{"formula": "structurally rearranged OH-functionalized amorphous Al2O3 surface following OH-to-Cl ligand exchange at 5.4 nm⁻²", "case": "reaction OH(surface) + HCl(g) → Cl(surface) + H2O(g), 1.11 nm² supercell", "xc": "r2SCAN+rVV10", "remark": "not checked against measurements; a rebuilt layer, which a real surface needn't reach; one patch of a glass that a learned potential made", "ΔEr averaged over coverage from 0 to this value [eV]": 0.05, "interval-averaged reaction energy (coverage from 3.6/nm² to the current coverage) [eV]": 0.36}
{"formula": "dissociation of adsorbed Al(CH3)Cl2 into Al(CH3)Cl* and Cl* on Al-terminated RuAl(100)", "xc": "optB88-vdW//rev-vdW-DF2", "remark": "this method puts whole depositions too far uphill", "reaction energy E_rxn, non-interacting separate adsorbates [eV]": 0.45}
{"formula": "gas-phase reaction VCl3(NEt2) → VCl3 + NEt2", "xc": "PBE0-D3(BJ)", "remark": "not checked against measurements", "bond dissociation enthalpy (BDE) at 298 K [kJ mol⁻¹]": 256.2, "reaction entropy ΔSr (298 K, 1 bar) [J/(mol K)]": 186}
{"formula": "W", "sg": "Im-3m", "case": "free-standing 0.73 nm thick (111) film, 8 atomic layers", "xc": "PBEsol + non-self-consistent spin-orbit coupling on rescaled r2SCAN geometries", "remark": "functionals differ widely on its moments", "N(EF) [states/(eV atom)]": 1.43}
{"formula": "amorphous In-Ga-Zn oxide (In:Ga:Zn = 1:3:2)", "case": "O atom (bonded to 1 In, 1 Ga and 1 Zn; 2.19 Å from the defect) at interstitial H (charge +1; as a hydroxyl; nearest metals Ga at 2.3 Å, Zn at 2.7 Å, In at 2.7 Å, Ga at 2.9 Å and In at 2.9 Å)", "xc": "LAK on r2SCAN geometries", "remark": "such values missed their lab check; a learned potential made the glass", "¹⁷O quadrupole coupling C_Q (eQV_zz/h) [MHz]": 4.57}
{"formula": "In-Zn-O in the amorphous phase (In:Zn at. ratio 2:1)", "case": "O atom (bonded to 3 In; 3.87 Å from the defect) at an O vacancy (charge +2; the missing O was bonded to 1 In and 3 Zn; nearest metals Zn at 2.0 Å, Zn at 2.0 Å, Zn at 2.3 Å, In at 2.7 Å and In at 3.3 Å)", "xc": "r²SCAN", "remark": "not checked against measurements; a learned potential made the glass; without the cell's charged background, about 0.2 eV higher per unit of positive charge; with the core hole its sign may differ", "initial-state O 1s core-level shift (CLS) from the mean O binding energy in the defect-free film [eV]": -0.28, "O 1s BE shift (initial state only, same atom, defective minus pristine) [eV]": 0.21}
{"formula": "N(Ga)2(Al) dangling-bond defect near the interfaces of Si3N4 with the polar faces of Al0.25Ga0.75N", "case": "1.0 Å into the Al0.25Ga0.75N from interface 2, the N face, (000-1), of Al0.25Ga0.75N against Si3N4, total charge 0, reaction: N• + H2 → N-H + H", "xc": "r2SCAN+rVV10", "remark": "one path at one site in one model; the bonds that change differ from those named; the released atom ends up bonded, not free; an end point may not be fully relaxed; the path dips below its end; not checked against measurements", "final-state energy relative to the isolated neutral dangling bond and gas-phase H2 [eV]": 0.13}
{"formula": "intermediate in the aqueous cleavage of the Si-O bond of SiH3-OH by F⁻", "case": "3 further explicit waters, etchant at 1 mol/L, associative path; at this point: adduct", "xc": "B3LYP-D4/C-PCM", "internuclear distance of the scissile Si–O bond to the leaving group [angstrom]": 1.852, "new-bond length d(Si–F) [angstrom]": 1.780, "∠(new ligand–central atom–leaving group) [deg]": 177}
{"formula": "Cr–Sr pair (neutral atoms, isolated)", "case": "lowest-energy state found, separate α and β spatial orbitals", "xc": "scalar-relativistic r2SCAN", "total spin squared ⟨S²⟩ at an interatomic distance of 1.2 Å": 1.00, "total spin squared ⟨S²⟩ at an interatomic distance of 1.3 Å": 1.00, "total spin squared ⟨S²⟩ at an interatomic distance of 1.4 Å": 1.00, "total spin squared ⟨S²⟩ at an interatomic distance of 1.5 Å": 1.00, "total spin squared ⟨S²⟩ at an interatomic distance of 1.6 Å": 1.00, "total spin squared ⟨S²⟩ at an interatomic distance of 1.8 Å": 6.16}
{"formula": "breaking of the Ga–N bond in the GaN model compound Ga(OH)2(H2O)-NHGa(OH)2(H2O) by the HO2⁻ ion (its O–O bond remaining unbroken) under aqueous conditions", "case": "explicit solvation by 3 further H2O, 1 mol dm⁻³ etchant, mechanism in which the metal first coordinates the new ligand", "xc": "LC-ωPBE-D3(BJ)/SMD//B3LYP-D4", "remark": "this method missed its lab check; the change with temperature is unreliable; the metal has fewer neighbors than in many solids, so may react far more easily than its film; the metal may hold too few waters; ωB97M-V's barriers on metals are below measured ones; forms with a further bridge, which can be much lower, were left out", "log10 k (Eyring, per bond, k in s⁻¹, 80 °C, 1 M etchant)": 0.9}
{"formula": "unsupported 5-cation-layer HfO2 (111) slab cleaved from the centrosymmetric orthorhombic Pbcn phase", "case": "Miller indices referred to a 4.9 × 5.7 × 5.2 Å cell, NH substituted for O, 2 per 48 Å² surface cell on each side", "xc": "LDA on r2SCAN+rVV10 geometries", "remark": "not checked against measurements; it may have no barrier to the lower form; only metastable", "surface formation energy (mean of both faces, relative to the crystal and free NH3 and H2O at 0 K) [J m-2]": 2.19, "ΔE vs. bulk m-phase (P21/c) and free NH3 and H2O at 0 K [meV per cation]": 843.3, "ΔE_rxn of the bare slab with NH3, evolving H2O, per O exchanged for NH (negative if exothermic) [eV]": 0.932}
{"formula": "rutile TiO2", "sg": "P42/mnm", "case": "vacancy-vacancy pair (v_O–v_Ti), charge -1, spin 1/2, about C1 symmetry, nucleus: O with 3 Ti at 1.95 to 1.98 Å, 2.45 Å from the atom with the most spin", "xc": "HSE06", "remark": "this charge is never the stable one", "isotropic ¹⁷O hyperfine constant A_iso [MHz]": -23.1, "anisotropic part b of the ¹⁷O hyperfine interaction (A∥ = a_iso + 2b) [MHz]": -17.7, "¹⁷O quadrupolar coupling constant CQ [MHz]": 1.65, "quadrupolar asymmetry parameter ηQ": 0.73, "net unpaired spin inside the atomic Voronoi polyhedron [electrons]": 0.103, "s contribution to the site's PAW-sphere spin magnetisation [electrons]": 0.004}
{"formula": "polar orthorhombic (Pca21) HfO2 with La on 12.5% of the cation sites and Ta on 12.5% of the cation sites", "case": "stress-free, one quasi-random Hf24La4Ta4O64 cell", "xc": "r2SCAN+rVV10", "remark": "the polar phase is strongly distorted", "ECN(La)": 7.1, "mean bond length of lanthanum atoms [angstrom]": 2.396, "ECN(Hf)": 6.4, "mean bond length of hafnium atoms [angstrom]": 2.127, "ECN(Ta)": 5.6, "mean bond length of tantalum atoms [angstrom]": 1.981}
{"formula": "α-cristobalite SiO2(101) with 4.9 single silanols per nm²", "case": "etch step (*O)3SiF + PF5(g) → (*O)2SiF2 + *OPF4 (PF5 breaking the Si-O back bond), 1.63 nm² cell", "xc": "HSE06-D3(BJ)//r2SCAN+rVV10 with a ωB97M-V cluster correction", "remark": "not checked against measurements", "E_ads of the reactant (negative if bound) [eV]": -0.29, "relative energy of the product (separated reactants = 0) [eV]": 0.51}
{"formula": "polar orthorhombic (Pca21) Hf0.5Zr0.5O2 with La on 6.25% of the cation sites and compensating vacancies on 1.56% of the O sites", "case": "(111) film at +3% biaxial strain, one quasi-random Hf15Zr15La2O63 cell, uniform polarization reversal with oxygen crossing the cation planes, through Pbcm", "xc": "r2SCAN+rVV10", "average volume per cation in the transition-state structure [Å3]": 34.78, "computed energy band gap (at the transition state) [eV]": 4.09}
{"formula": "Cl on O's site in a stack of monoclinic HfO2(001) between Ti3AlC(001) electrodes", "case": "2.2 Å from the electrode's outer plane at interface 1, at a site bonded to 2 Hf + 1 Ti, 7.5×10¹³ per cm²", "xc": "LAK", "remark": "one site in one model; the defect moves or rebonds away from this site; another form of the defect shifts it differently; only its sign was checked against measurements", "ΔSBH for electrons (positive = increase in effective work function) [eV]": -0.01}
{"formula": "interstitial O atom in a TaN(001)/amorphous HfO2/TaN(001) structure with 4.8 O/nm² added", "case": "2.2 Å from the outermost electrode layer at interface 1, areal density 8.0×10¹³ cm⁻²", "xc": "PBEsol", "remark": "one site in one model; only its sign was checked against measurements", "ΔSBH for electrons (positive = increase in effective work function) [eV]": 0.12}
{"formula": "pristine (110) surface of NiAl", "case": "reaction RuCp2 → Ru(C5H5)* + C5H5* (RuCp2 = bis(cyclopentadienyl)ruthenium), 10 Pa gas pressure, 0.92 nm² cell", "xc": "transition-state theory on rev-vdW-DF2//r2SCAN+rVV10", "remark": "this method missed its lab check on sticking probabilities; a higher saddle may lie on the way; a lower path may exist; other bonds change too; the saddle covers only part of the step; with estimated vibrations", "log10(k/s⁻¹) from the adsorbed state at 250 °C": -2.0}
{"formula": "clean m-ZrO2(-111)", "case": "ligand transfer O* + SO2Cl2 → O-SO2Cl* + Cl*, which hands Cl to a top Zr atom (originally bonded to 6 O), 1.33 nm² supercell", "xc": "r2SCAN+rVV10", "remark": "not checked against measurements", "intrinsic barrier from the adsorbed state [eV]": 0.56, "transition-state energy relative to the separated reactants [eV]": -0.39, "activation energy of the reverse reaction [eV]": 3.07, "Ea,overall (largest rise from any state to a later one) [eV]": 0.56}
{"formula": "wurtzite GaN doped with 8.33% B on the cation sites", "case": "(0001) epitaxial film, biaxial strain of +2%, alloy modelled by one Ga44B4N48 SQS, spatially uniform P reversal passing through hexagonal BN-like layers", "xc": "r²SCAN", "remark": "not checked against measurements", "energy barrier for polarization reversal [meV per formula unit]": 409.8, "E_reversed − E_initial (dopants fixed in place) [meV per formula unit]": -0.1}
{"formula": "bare TiN(100)", "case": "reaction TiCl4 → TiCl3* + Cl* at a full inhibitor layer of bis(dimethylamino)dimethylsilane (bound by SiMe2(NMe2)2 → SiC4H12N* + C2H6N*; 1.1 per nm²), less one molecule per cell,, 1.78 nm² cell, gas at 10 Pa", "xc": "transition-state theory on optB88-vdW//r2SCAN+rVV10", "remark": "not checked against measurements; its electronic state is in doubt; the product can fall back, so it assumes a further step that takes 1 s; with estimated vibrations", "log10 of the site-normalised net rate (s⁻¹) at 150 °C, parallel reactions not considered": -11.0, "log10 of the site-normalised net rate (s⁻¹) at 250 °C, parallel reactions not considered": -8.8, "log10 of the site-normalised net rate (s⁻¹) at 350 °C, parallel reactions not considered": -7.2}
{"formula": "a rearranged form of amorphous Si3N4 with F and NH, after replacing 1.7 N per nm² by 3 F each", "case": "1.16 nm² cell", "xc": "RPBE//r2SCAN+rVV10", "remark": "a rebuilt layer, which a real surface needn't reach; one patch of a glass that a learned potential made", "ΔE_vac vs. the unmodified surface (referenced to the potential deep in the slab) [eV]": 0.01}
{"formula": "the reaction SiF2* → SiF* + F* on Si/Ti-terminated Ti5Si3(0001)", "xc": "RPBE//rev-vdW-DF2", "remark": "the program warned about an electronic state; its magnetic state may differ from rev-vdW-DF2's; the barrier may be too low, as DFT didn't follow the whole path", "energy barrier for the surface reaction from the adsorbed initial state [eV]": 0.40}
{"formula": "gas-phase reaction SiHCl3 → SiCl3 + H", "xc": "a collision-limit estimate on PBE0-D3(BJ)", "remark": "not checked against measurements", "log10 k∞ (s⁻¹), upper bound, 200 °C": -23.3, "log10 k∞ (s⁻¹), upper bound, 300 °C": -16.2, "log10 k∞ (s⁻¹), upper bound, 400 °C": -11.3}
{"formula": "dissociative attachment of a free electron to ZrOF2 (gas phase, products ZrOF⁻ and F)", "xc": "B2GP-PLYP-D3(BJ)//ωB97X-D3(BJ)", "remark": "not checked against measurements", "0 K thermochemical threshold energy [eV]": 5.01}
{"formula": "cubic MgO (100)", "sg": "Fm-3m", "case": "slab thickness 16.8 Å, 1×1 surface unit cell, geometry optimized, interplanar distance at the cut 2.10 Å, mixed Mg/O termination on both faces", "xc": "r²SCAN", "remark": "may be a surface state", "energy to raise an electron from the highest filled state to the vacuum level [eV]": 5.44}
{"formula": "a-In–Ga–Zn–O with cation ratio In:Ga:Zn = 5:1:6", "case": "In atom (bonded to 6 O at 2.08 to 2.24 Å), defect-free, melt-quenched sample 3", "xc": "r2SCAN with semicore states", "remark": "such values missed their lab check, which had only other elements; a learned potential made the glass", "quadrupole coupling constant C_Q of ¹¹⁵In [MHz]": -93}
{"formula": "BF3 on Ir(111) with one fcc-hollow O per four surface Ir atoms in a (2×2) arrangement", "case": "non-dissociative adsorption, θ = 0.98 nm⁻²", "xc": "r2SCAN+rVV10", "remark": "a bond of the surface opens", "min. d(F–Ir), adsorbate F to surface Ir [angstrom]": 2.13, "min. d(B–O), adsorbate B to surface O [angstrom]": 1.50, "largest change in B-F bond length on adsorption [angstrom]": 0.213}
{"formula": "the reaction BCl* → B* + Cl* on Rh(111)", "xc": "rev-vdW-DF2", "length of the breaking B-Cl bond in the transition state [angstrom]": 2.25, "ν_imag of the transition state (magnitude, slab frozen) [cm⁻¹]": 139, "Q_ads^TS (Bader, net) [e]": 0.05, "ZPE correction to the forward barrier [eV]": -0.02}
{"formula": "nitrogen incorporated in place of oxygen in the amorphous InGaZnO4 network", "case": "on a threefold O site with Ga (1.83, 1.85 Å) and Zn (1.96 Å) neighbors in the defect-free host, Fermi energy at the conduction band edge, with respect to ½N2 and ½O2", "xc": "r²SCAN", "remark": "a learned potential made the glass; not checked against measurements, and a related check on crystals missed; one site in one model", "defect formation energy, q = +1 [eV]": 5.77, "defect formation energy, q = -1 [eV]": 4.19}
{"formula": "gas-phase dissociative electron attachment e⁻ + SiH2(SMe2) → SiH(SMe2)⁻ + H", "xc": "r2SCAN-D4//ωB97X-D3(BJ)", "remark": "not checked against measurements", "0 K thermochemical threshold energy [eV]": 2.59}
{"formula": "uncovered (0001) face of ruthenium", "case": "band of the symmetric Ru-O stretch of O bonded to three Ru (2 modes per cell) at the reacting site after the step O2 → O* + O* (O2 dissociates at its O-O bond), 1.0 nm² surface cell", "xc": "PBEsol", "remark": "such values missed their lab check in r2SCAN+rVV10; the product may have lower forms", "intensity-weighted band center in the harmonic approximation [cm⁻¹]": 541}